{"formula": "Br in place of one Si atom 2.7 Å below the Si-terminated hexagonal MoSi2(10-11) surface", "xc": "BEEF-vdW on rescaled rev-vdW-DF2 geometries", "remark": "the same calculation in rev-vdW-DF2 missed its lab check on pure metals; metastable, as a structure with a displaced host atom lies lower", "E_f(Br_Si) vs. HBr(g) − 0.5 H2(g) and solid Si [eV]": 3.96, "energy of segregation from the corresponding site 4.5 Å deep to this site (negative if favorable) [eV]": -0.63}
{"formula": "substitutional Sn at a site 2.1 Å below the Ru(0001) surface", "xc": "rev-vdW-DF2", "remark": "this method missed its lab check on pure metals", "substitution energy E_sub (Sn from solid α-Sn, Ru to solid Ru) [eV]": 0.84, "energy of segregation from the corresponding site 4.2 Å deep to this site (negative if favorable) [eV]": 0.02}